We ran r2SCAN on HSE06 geometries on interstitial H in BN in F-43m (charge 0, spin 1/2, about C3v symmetry, nucleus: B with 4 N at 1.52 to 1.57 Å, 3.04 Å from the atom with the most spin, mean of 3 alike) and found that its e²qQ/h for ¹¹B is 0.25 MHz and its Voronoi spin population of the atom is 0.001 electrons.